{"compound": "Ag1 Au1 Cs2 Te2", "space_group": "P-6m2", "system": "+1% uniaxial deformation along [0001], cell otherwise fixed", "method": "PET-OMat-S+D3(BJ) (machine-learned potential)", "lowest optical phonon at the zone centre (negative if imaginary) [cm⁻¹]": 30.56}
{"compound": "Cd5 Hg3 S8", "space_group": "P3m1", "system": "(0001) in-plane biaxial strain of -1%", "method": "vdW-DF3-opt2", "theoretical smallest direct gap [eV]": 0.159}
{"compound": "Al2 N1 P1", "space_group": "R3m", "method": "LDA", "remark": "without LO-TO splitting", "highest zone-center phonon frequency [cm-1]": 655}
{"compound": "As1 Bi2 P1 Rb4 Sr4", "space_group": "I4mm", "system": "constrained to the Cs4Sr4AsPBi2 lattice", "method": "r2SCAN", "remark": "without LO-TO splitting", "highest zone-center phonon frequency [cm-1]": 182}